DFT results

* Cd(0001) on W-ended W2B(001) (CuAl2 structure): r²SCAN+rVV10 interface separation energy 2.77 J m-2, Young–Dupré contact angle 0 degrees, equilibrium interfacial distance d_0 2.37 angstrom
* cubic TiW (110) [bcc (110)]/orthorhombic Ag2SiO3 (011) interface: r²SCAN+rVV10 (remark: this method failed a lab check: work of separation) work of separation per unit area 3.26 J m-2